diamond cubic elemental silicon (space group Fd-3m, cubic), Zn–Ni defect pair (Zn_Si–Ni_i), charge -1, spin 1/2, about Cs symmetry, nucleus: Si with 4 Si at 2.33 to 2.45 Å and 1 Ni at 2.34 Å, 2.34 Å from the atom with the most spin, mean of 2 alike by HSE06 (remark: the isotropic part lacks core polarization) -> isotropic ²⁹Si hyperfine coupling a 23.2 MHz, axial ²⁹Si hyperfine coupling b (A∥ = a + 2b) 0.87 MHz
supported Sb_3 cluster on Ru(0001) with a quarter-monolayer (2×2) adlayer of hcp-site O, most stable structure located, not reacted with the substrate by r2SCAN+rVV10 (remark: this method missed its lab check; the slab's magnetism may be an artefact) -> binding energy per atom against isolated adatoms (positive if bound) -0.05 eV, binding energy per atom against free atoms (positive if bound) 4.08 eV
a single Sb adatom on Ir(100) by r2SCAN+rVV10 -> distance to the nearest Ir atom (at the easiest hop's saddle) 2.54 Å, height above the clean surface's outermost atom (at the easiest hop's saddle) 2.14 Å, Bader charge (at the easiest hop's saddle) 0.58 e, magnitude of its Hirshfeld spin moment (at the easiest hop's saddle) 0.00 μB
wurtzite beryllium monoxide, Be-site vacancy (VBe), total magnetic moment 1 μB for q = -1 and 0 μB for q = -2 by DD-r2SCAN (remark: such barriers missed their lab check, and real ones can be far lower) -> Marcus capture barrier (hole capture at charge -2) 0.75 eV
zinc-blende indium monophosphide, substitutional Ti on the In site (TiIn), total magnetic moment 0 μB for q = +1 and 1 μB for q = 0 by DD-r2SCAN + one-dimensional multiphonon theory with HSE06 coupling (remark: depends on where the coupling is taken; such values missed their lab check badly, and real capture can be far faster) -> direct multiphonon capture cross-section at 300 K (hole capture at charge 0) 1.6e-23 cm²
bare Pd(111) substrate, ordered monolayer of the thiol C8H18S (R-SH → RS* + ½ H2, R = octyl), 4.36 × 10¹⁴ molecules/cm², 2 per cell by BEEF-vdW on rev-vdW-DF2 geometries (remark: not checked against measurements; r2SCAN+rVV10's magnetism here may be an artefact) -> reaction energy per molecule (from the uncoated surface and the gas, negative if favourable) -1.52 eV, work function of the uncoated surface 5.47 eV
interstitial O atom in the vicinity of the a-ZrO2/a-Al2O3 interface, 0.9 Å deep in the a-Al2O3 layer measured from interface 1, with bonds to 2 Al and 1 Zr when charged +2, and to 3 Al when charged -2 by HSE06 (remark: one site in one model; a metastable level; the defect moves or rebonds away from this site; its depth differs with its charge; this method missed its lab check) -> transition level above valence band of amorphous ZrO2 (0/-1) 3.12 eV, transition level below conduction band of amorphous ZrO2 (0/-1) 1.94 eV, transition level above valence band of amorphous Al2O3 (0/-1) 3.14 eV, transition level below conduction band of amorphous Al2O3 (0/-1) 2.30 eV
Ru diffusion along the Σ11 symmetric tilt grain boundary of fcc Cu with boundary plane (113) and tilt axis [1-10] by PBEsol (remark: the same calculation in r2SCAN missed its lab check) -> migration barrier of the pair of substitutional Ru and a vacancy on Cu sites (along [1-10]) 0.71 eV, migration barrier of the pair of substitutional Ru and a vacancy on Cu sites (along [33-2]) 1.17 eV
ferroelectric orthorhombic hafnium(IV) oxide, Mg–vacancy defect pair (MgHf–VO), charge -1, spin 1/2, on the O site with 3 Hf at a mean 2.10 Å, about C1 symmetry, nucleus: O with 4 Hf at 2.06 to 2.25 Å, 5.46 Å from the atom with the most spin by r2SCAN on HSE06 geometries (remark: the electron may be partly the host's own; in a test radical the isotropic part was over 25% off the all-electron value) -> isotropic ¹⁷O hyperfine coupling a -12.4 MHz, axial ¹⁷O hyperfine coupling b (A∥ = a + 2b) -1.75 MHz
LaF3(0001), reaction La* + 3 F* + 3 CH3SH(g) → La vacancy + La(SCH3)3(g) + 3 HF(g) at a top La atom (originally bonded to 9 F), 1.33 nm² cell by RPBE//r2SCAN+rVV10 (remark: r2SCAN+rVV10 missed its lab check on which materials etch) -> overall reaction energy per atom removed 6.05 eV
monoclinic gallium sesquioxide, Li–Li defect pair (Li_Ga–Li_i), charge -1, on the Ga site with 6 O at 1.94 to 2.08 Å, atom: O with 2 Ga at 1.79 Å and 1 Li at 1.83 Å, 1.8 Å from the defect by PBEsol ΔSCF on r2SCAN geometries (remark: such values missed their lab check) -> core-level O 1s binding-energy shift (relative to the same site in the perfect crystal) -1.21 eV, core-level O 1s binding-energy shift (relative to the mean over O's sites in the perfect crystal) -1.10 eV
single Mg atom adsorbed on clean AlN(10-10) by rev-vdW-DF2 (remark: the same calculation in r2SCAN+rVV10 missed its lab check on metal adatoms) -> adsorption energy from the free atom (negative if bound) -1.324 eV
IrAl intermetallic (space group Pm-3m, cubic), vacancy-assisted Na migration, on the Ir sublattice, in a pair with one Ir vacancy by optB86b-vdW on r2SCAN geometries (remark: not checked against measurements; an upper bound; activation energies built on it missed their lab check) -> migration barrier (in all three dimensions) 4.62 eV, top of the highest hop in which the guest moves (above the lowest guest-vacancy pair) 1.81 eV
gaseous HfHCl, name: chlorohydridohafnium by G0W0@ωB97X-D3(BJ)//ωB97X-D3(BJ) (remark: not checked against measurements; spin-contaminated) -> binding energy of occupied level 1 (counted from the highest, with levels of like energy grouped) 7.4 eV, binding energy of occupied level 2 (counted from the highest, with levels of like energy grouped) 10.9 eV, binding energy of occupied level 3 (counted from the highest, with levels of like energy grouped) 12.2 eV, binding energy of occupied level 4 (counted from the highest, with levels of like energy grouped) 13.3 eV, binding energy of occupied level 5 (counted from the highest, with levels of like energy grouped) 24.5 eV
TiN (100) (bare starting surface, added hydrogen coverage 5.6 nm⁻²), recoil ejection of TiH from the surface, kick along the outward normal to the entire TiH group with the ligands it shares with neighbours, 4 Ti–N and 3 H–Ti surface bonds, Ti 2.37 Å beneath the top atom, cell area 0.71 nm², 0 K by r2SCAN molecular dynamics (remark: not checked against measurements) -> outward kinetic energy left to the TiH once it has escaped (estimated after a recoil of 9.044 eV) 0.32 eV, outward kinetic energy left to the TiH once it has escaped (estimated after a recoil of 12.59 eV) 3.74 eV
amorphous phase of GeSe, one H2O molecule, single-cell bottleneck, center-to-nearest-atom distance 2.07 Å in the pristine glass, closest approach 2.00 Å between H and Se, evaluated at the transition state by r2SCAN+rVV10 (remark: a learned potential made the glass; bonds of the glass change; what the saddle joins is unconfirmed; the barrier is only a lower bound for its path; a lower path may be missing) -> Bader charge of the molecule -0.06 e, longest bond length in the molecule 1.010 Å, largest displacement of an atom of the glass 1.39 Å, strain energy of the glass 1.74 eV
wurtzite ZnO (space group P63mc), Ag on Zn's site next to Li on Zn's site, charge 0, spin 1, about Cs symmetry, nucleus: O with 3 Zn at 1.95 to 1.99 Å and 1 Ag at 2.12 Å, 2.12 Å from the atom with the most spin, mean of 2 alike by HSE06 -> principal ¹⁷O hyperfine value (smallest in size) -2.86 MHz, principal ¹⁷O hyperfine value (middle in size) 3.58 MHz, principal ¹⁷O hyperfine value (largest in size) -34.1 MHz, core-polarization part of the isotropic ¹⁷O hyperfine coupling 12.5 MHz
initially clean amorphous InGaZnO4 with 6.0 O atoms per nm² each replaced by 2 Cl, removal of one surface atom as ZnCl2(g), surface unit cell of 1.16 nm² by r2SCAN+rVV10 (remark: not checked against measurements; a rebuilt layer, which a real surface needn't reach; an upper bound; one patch of a glass that a learned potential made) -> removal energy (at the easiest site found, with any ligands taken from the surface) 2.34 eV
Ga-Zn-O in the amorphous phase (Ga:Zn at. ratio 1:1), O atom (neighbours Ga at 1.85 Å (which has 4 O), Ga at 1.86 Å (5 O), Zn at 2.00 Å (4 O); 1.65 Å from the defect) at an O vacancy (charge +2; the missing O was bonded to 2 Ga and 1 Zn; nearest metals Zn at 1.8 Å, Ga at 2.0 Å, Ga at 2.4 Å, Ga at 3.0 Å and Zn at 3.2 Å) by r²SCAN (remark: such values missed their lab check; a learned potential made the glass) -> quadrupole coupling C_Q of ¹⁷O 5.99 MHz, field-gradient asymmetry η 0.58
OH-terminated bixbyite In2O3(111) with a bridging OH density of 3.4 nm⁻², C atom (in C4H10Ga; bonded to 2 H, C and Ga; C-C 1.53 Å, C-Ga 1.98 Å) of the adsorbed product of the step O-H* + GaEt3 → O-GaEt2* + C2H6, coverage = 0.56/nm2 by r2SCAN ΔSCF on r2SCAN+rVV10 geometries (remark: its lab check passed, but had no case like this; the product may have lower forms) -> core-level C 1s binding energy (from the vacuum level of the adsorbate-free surface, calibrated to one measured line) 288.27 eV
TiAl3 (titanium trialuminide) (space group I4/mmm, tetragonal), S bound to the Ti vacancy by r2SCAN+rVV10 on rescaled r2SCAN geometries (remark: not checked against measurements) -> log10 of the vacancies per host atom needed to trap half of the S (100 °C) -38.0, log10 of the vacancies per host atom needed to trap half of the S (400 °C) -21.7, log10 of the vacancies per host atom needed to trap half of the S (800 °C) -14.2
In-Zn-O in the amorphous phase (In:Zn at. ratio 2:1), O atom (bonded to 2 In and 2 Zn; 3.81 Å from the defect) at interstitial H (charge +1; as a hydroxyl; nearest metals Zn at 2.4 Å, In at 2.5 Å, In at 2.6 Å, In at 2.7 Å and Zn at 2.8 Å) by r²SCAN (remark: not checked against measurements; a learned potential made the glass; without the cell's charged background, about 0.2 eV higher per unit of positive charge; with the core hole its sign may differ) -> initial-state O 1s binding-energy shift (relative to its element's mean in the defect-free film) 0.32 eV, initial-state O 1s binding-energy shift (relative to the same atom without the defect) 0.10 eV
HfZrO4 (space group Pc), Al on Hf's site next to C on O's site, polar orthorhombic phase, Hf and Zr in alternate (001) planes, charge +3, at a 3-fold site of O, C1 symmetry, local vibrational mode: the 2nd highest of 3, an asymmetric O-C-O stretch by r²SCAN (remark: its lab check passed, but had no case like this) -> isotope shift of the harmonic wavenumber (¹³C in place of ¹²C at the defect's C) -33.2 cm-1, isotope shift of the harmonic wavenumber (¹⁸O in place of ¹⁶O at an O 1.30 Å from the defect's C) -18.4 cm-1
CHCC* dissociating to CCC* + H* on Al/Cu-terminated η2-CuAl(001) (b < c < a) by rev-vdW-DF2 -> C-H distance in the transition state (breaking bond) 1.67 Å, magnitude of the transition state's imaginary frequency (rigid slab) 950 cm-1, net Bader charge on the adsorbate in the transition state -2.72 e, zero-point correction to the forward barrier -0.20 eV
HfSiO4 (space group I41/amd), Al on Si's site next to Si on Hf's site, charge -2, C1 symmetry, local vibrational mode: the 2nd highest of 2, mainly a stretch of O-Al, in a phonon gap by r²SCAN (remark: its lab check passed, but had no case like this) -> isotope shift of the harmonic wavenumber (¹⁸O in place of ¹⁶O at an O 1.73 Å from the defect's Al) -27.2 cm-1
bcc Mo(001)/C/bcc Mo(001) junction with 6.7 C atoms per nm², bottom-to-top order, close-packed directions parallel by r2SCAN + Landauer transport (remark: this method missed its lab check on sharp joins of pure metals; an idealized interface; a lower electronic state may exist; it has moments that may be an artifact) -> specific resistance 0.948 fΩ m², mean electron reflection probability 54.1 %, Landauer conductance per area 0.5707 ×10¹⁵ S/m²
hydroxylated α-cristobalite SiO2(101) (single silanols, 4.9 OH/nm²), gain peak (mostly the O-H stretch of OH bonded to Si) in the infrared difference spectrum (after less before, reacting groups only, field normal to the surface, 20 cm-1 line width) of the step O-HfCl3* + MeNH2 → O-HfCl2(NHMe)* + HCl (earlier: HfCl4 binds at O-H and loses Cl as HCl), 1.6 nm² supercell by r2SCAN+rVV10 (remark: not checked against measurements; the product may have lower forms) -> infrared intensity gained (per cell, as that of one line of the same height) 6.5 km/mol
H-covered Ge(111), reaction SnCl2(g) + H* → SnHCl2* (insertion in a surface bond) at a surface Ge atom, 1.25 nm² cell by rev-vdW-DF2//r2SCAN+rVV10 (remark: not checked against measurements) -> adsorption energy before reaction (negative if bound) -0.49 eV, reaction energy (from the separated reactants to the product) -0.42 eV
SiHF2 on the Si-terminated ZrSi2(021) surface (axes c < a < b) by rev-vdW-DF2 (remark: this method missed its lab check) -> formation energy (against HF(g), SiH4(g) and H2(g)) -3.37 eV
BiSbTe3 (space group P2/m, monoclinic), interstitial Si (Si_i), ordered phase of the alloy by DD-RSH-CAM -> distance from the Si atom to its nearest neighbour, Te (charge +4) 2.50 Å, distance from the Si atom to its nearest neighbour, Te (charge +2) 2.86 Å
Be+Sn co-substituted rocksalt AlN (cation-site fractions: 4.17% Be, 4.17% Sn), cell and ions relaxed to zero stress, single Al44Be2Sn2N48 SQS cell by r2SCAN+rVV10 (remark: not checked against measurements) -> lattice constant a 4.061 Å
the reaction CH2CHCHCH2* → CH2CHCCH2* + H* on Rh(211) precovered with 5.6 O per nm², 1.07 nm² cell by r2SCAN+rVV10//rev-vdW-DF2 (remark: the same calculation in rev-vdW-DF2 missed its lab check on clean surfaces' barriers; the layer rearranges into a higher form than its reference, and a lower one may exist; the search may have missed a lower arrangement of the layer; any barrier to entering the layer is left out; the slab's lower magnetic state isn't used) -> energy of the transition state relative to the gas-phase reactant -1.47 eV